Pd on Si's site in beta-Si3N4 (P63/m) (charge 0, spin 1, about C1 symmetry, nucleus: Si with 4 N at 1.69 to 1.74 Å, 3.1 Å from the atom with the most spin) was studied in hybrid DFT (HSE06) (remark: the ground state is unsure; the isotropic part lacks core polarization), where its eigenvalue of A(²⁹Si) closest to zero equals -2.11 MHz, its intermediate-magnitude principal value of the ²⁹Si hyperfine tensor equals -2.59 MHz and its largest-magnitude principal value of the ²⁹Si hyperfine tensor equals -4.70 MHz.